Simulation summary

Within LDA, Cd8S3Se4Te (space group P4/mmm, #123) is found to have a ΔHf of -0.50 eV/atom.
Within r2SCAN, ZrPdSi (space group P6_3mc, #186) is found to have a ΔHf of -0.92 eV/atom.
Within r2SCAN+rVV10, La2PdCuO6 (space group R-3, #148) (remark: doubtful: it includes the strain energy of another functional's geometry) is found to have a ΔHf of -2.33 eV/atom.
Cd3Hg3Se5Te (space group C2/m, #12) was studied in MS1 (remark: doubtful: it includes the strain energy of another functional's geometry), where its ΔHf equals -0.22 eV/atom.
SrSn2Te3 (space group Immm, #71) was studied in RPA@r2SCAN (remark: doubtful: it includes the strain energy of another functional's geometry), where its ΔHf equals -0.81 eV/atom.
Ba2ZnAg3Sn4 (space group P-4m2) was studied in BEEF-vdW, where its ΔHf equals -0.38 eV/atom.
Zn4PbTe5 (space group R-3m) was studied in r2SCAN, where its ΔHf equals -0.27 eV/atom.
Within r2SCAN, Pt2AgNiSi4 (space group Pm, #6) is found to have a ΔHf of -0.32 eV/atom.